Compound  Space group  Functional  Computed VBM–CBM gap [eV]
Ta4PtZn2  I4/mmm  DFT-r2SCAN  0.00
CuAlGeSiP4  I-4  HSE06 with spin-orbit coupling  1.47